r²SCAN+rVV10 run on La on the Hf sublattice at the 180° domain boundary on (010) in polar orthorhombic HfO2 (Pca2_1, No. 29), Pbca-type wall (tetragonal X_2⁻ mode changes sign, polar layers in register), net charge -1, defect at fractional position (0, 0, 0) of the nonpolar parent, wall area 53 Å² per defect finished: minimum La bond length at the lowest-energy domain-wall site = 2.23 Å, net Bader charge of La at its preferred position at the wall = 2.14 e, shortest La bond length in the preferred domain = 2.22 Å, Bader charge of La in its preferred domain = 2.14 e